Computed values

When Ir substituting for Nb in GdNbO4 (C2/c) (1 in 4) is calculated with DFT (r2SCAN), the total magnetization of the cell is 30 μ_B and the largest atomic spin magnetic moment is 6.939 μ_B.

When H substituting for O (site 7 of 7) in Zn3Mo2O9 (P21/m) (1 in 18) is calculated with DFT (r2SCAN), the total magnetization of the cell is 1 μ_B.

We ran DFT (r2SCAN) on a neutral Br-on-Hg antisite (site 3 of 3) in Hg5O4Br2 (Ibam) (44-atom cell) and found that its total magnetization of the cell is 1 μ_B and its largest atomic spin magnetic moment is 0.316 μ_B.

When a substitutional Cd impurity at the Ga site in trigonal AgGaP2Se6 (P-31c, no. 163) (1 of 4 replaced) is calculated with rev-vdW-DF2, the total magnetization of the cell is 0.934 μ_B and the largest atomic spin magnetic moment is 0.119 μ_B.

We ran optB88-vdW on a substitutional Cu impurity at the Zn site in LN-type ZnTiO3 (1 of 8 replaced) and found that its total magnetization of the cell is 0.999 μ_B and its largest atomic spin magnetic moment is 0.579 μ_B.

When a substitutional Cl impurity at the F site in tetragonal strontium copper fluoride (SrCuF4) (I4/mcm, no. 140) (1 of 16 replaced) is calculated with TASK, the total magnetization of the cell is 4.001 μ_B and the largest atomic spin magnetic moment is 0.777 μ_B.

We ran PBEsol+SOC on a substitutional P impurity at the O site in tetragonal calcium scandium oxide (CaSc2O4) (I4_1/amd, no. 141) (1 of 16 replaced) and found that its total magnetization of the cell is 1 μ_B, its largest atomic spin magnetic moment is 0.305 μ_B and its magnitude of the largest atomic orbital magnetic moment is 0.004 μ_B.

We ran DFT (r2SCAN) on a substitutional Na impurity at the Mg site in murdochite-type Mg6MnO8 (x_Na = 16.7%) and found that its total magnetization of the cell is 2 μ_B and its largest atomic spin magnetic moment is 2.115 μ_B.

When a neutral Li interstitial defect in trigonal TlMnSbI6 (P312, no. 149) (supercell size: 27 atoms) is calculated with r2SCAN+rVV10, the total magnetization of the cell is 14 μ_B and the largest atomic spin magnetic moment is 4.605 μ_B.

When Pt substituting for Li in Li2GeF6 (P42/mnm) (1 in 8) is calculated with vdW-DF-cx, the total magnetization of the cell is 1 μ_B and the largest atomic spin magnetic moment is 0.803 μ_B.

We ran DFT (PBEsol) on a neutral Ga vacancy in AgGaGeSe4 (I-4) (56-atom cell) (remark: doubtful: the moment doesn't fit the electron count, so bands are partly filled on this k-mesh) and found that its total magnetization of the cell is 0.500 μ_B and its largest atomic spin magnetic moment is 0.074 μ_B.

When a neutral missing Sn atom in monoclinic scandium zinc tin nitride (Sc2ZnSnN4) (Pm, no. 6) (supercell size: 32 atoms) is calculated with r2SCAN+D3(BJ) (remark: doubtful), the total magnetization of the cell is 2 μ_B.

We ran DFT (LDA) on a substitutional Cu impurity at the Zn site in orthorhombic beryllium zinc iodide (BeZnI4) (I222, no. 23) (1 of 8 replaced) and found that its total magnetization of the cell is 1 μ_B and its largest atomic spin magnetic moment is 0.323 μ_B.

We ran EV93 on a substitutional Ca impurity at the Sc site in 2H-ScCuO2 (1 of 8 replaced) and found that its total magnetization of the cell is 1.003 μ_B and its largest atomic spin magnetic moment is 0.119 μ_B.

We ran AM05 on a substitutional Bi impurity at the Si site in tetragonal manganese aluminum silicide (MnAlSi) (I4mm, no. 107) (1 of 16 replaced) (remark: doubtful: the moment doesn't fit the electron count, so bands are partly filled on this k-mesh) and found that its total magnetization of the cell is 0.840 μ_B and its largest atomic spin magnetic moment is 0.124 μ_B.

We ran r2SCAN+rVV10 on a neutral missing P atom in trigonal CsK2ScP2O8 (P-3m1, no. 164) (supercell size: 28 atoms) (remark: doubtful: the cell's symmetry or starting geometry may have kept it from a lower structure) and found that its total magnetization of the cell is 5 μ_B and its largest atomic spin magnetic moment is 1.712 μ_B.

When Se substituting for Br in BeBr2 (Ibam) (25% Se) is calculated with DFT (LDA), the total magnetization of the cell is 1 μ_B and the largest atomic spin magnetic moment is 0.448 μ_B.

We ran r2SCAN+D3(BJ) on a substitutional Te impurity at the Ga site in rhombohedral gallium sulfide (GaS) (R-3m, no. 166) (1 of 14 replaced) and found that its total magnetization of the cell is 1 μ_B and its largest atomic spin magnetic moment is 0.311 μ_B.

We ran AM05 on a substitutional Re impurity at the Sn site in α-PbO2-type SnO2 (Pbcn, no. 60) (1 of 8 replaced) and found that its total magnetization of the cell is 2.969 μ_B.

When a neutral Li interstitial in FeSO4 (Pnma) (48-atom cell) is calculated with SOGGA, the total magnetization of the cell is 31 μ_B and the largest atomic spin magnetic moment is 3.532 μ_B.

When a substitutional Au impurity at the Si site (site 2 of 4) in triclinic SiO2 (P1, no. 1) (1 of 8 replaced) is calculated with WC, the total magnetization of the cell is 1 μ_B and the largest atomic spin magnetic moment is 0.410 μ_B.

When a substitutional Cu impurity at the Bi site in rhombohedral BiAlO3 (1 of 8 replaced) is calculated with DFT (PBEsol), the total magnetization of the cell is 2 μ_B and the largest atomic spin magnetic moment is 0.742 μ_B.

When a neutral missing F atom (site 2 of 3) in triclinic CrGe2F6 (P-1, no. 2) (supercell size: 36 atoms) is calculated with r2SCAN+rVV10, the total magnetization of the cell is 15 μ_B and the largest atomic spin magnetic moment is 3.322 μ_B.

We ran hybrid DFT (HSE06) on a substitutional Ga impurity at the Ge site in monoclinic K3GeSe3 (C2/m, no. 12) (1 of 4 replaced) (remark: doubtful) and found that its total magnetization of the cell is 1 μ_B.

We ran DFT (r2SCAN) on a substitutional Ru impurity at the Si site in ilmenite-type ZnSiO3 (R-3, no. 148) (1 of 8 replaced) and found that its total magnetization of the cell is 2 μ_B.

We ran rVV10 on a neutral I-on-Zn antisite defect in orthorhombic ZnSbI (Cmcm, no. 63) (supercell size: 30 atoms) (remark: doubtful) and found that its total magnetization of the cell is 0.193 μ_B and its largest atomic spin magnetic moment is 0.025 μ_B.

When a neutral In vacancy (site 4 of 7) in In7P3As4 (R3m) (42-atom cell) is calculated with MS-PBEl (remark: doubtful), the total magnetization of the cell is 0.969 μ_B.

We ran vdW-DF-cx on As substituting for Se (site 1 of 2) in Mg3Se2Te (Cc) (1 in 16) and found that its total magnetization of the cell is 1 μ_B and its largest atomic spin magnetic moment is 0.276 μ_B.

We ran optB88-vdW on a neutral missing As atom in trigonal K3BiAs6Se12 (P-3, no. 147) (supercell size: 44 atoms) and found that its total magnetization of the cell is 1.001 μ_B and its largest atomic spin magnetic moment is 0.228 μ_B.

When a substitutional Fe impurity at the Ni site (next to 6 Al, 2 Cu and 6 Ni) in orthorhombic intermetallic Ni6CuAl5 (Immm, no. 71) (x_Fe = 16.7%) is calculated with DFT (r2SCAN) (remark: doubtful), the total magnetization of the cell is 1.832 μ_B and the largest atomic spin magnetic moment is 1.889 μ_B.

We ran DFT (PBEsol) on a substitutional As impurity at the Se site in tetragonal magnesium cadmium selenide (MgCdSe2) (P-4m2, no. 115) (1 of 16 replaced) and found that its total magnetization of the cell is 0.998 μ_B and its largest atomic spin magnetic moment is 0.261 μ_B.

We ran DFT (PBEsol) on a substitutional Ta impurity at the La site in tetragonal LaVO4 (I4_1/amd, no. 141) (1 of 6 replaced) and found that its total magnetization of the cell is 1.938 μ_B and its largest atomic spin magnetic moment is 0.572 μ_B.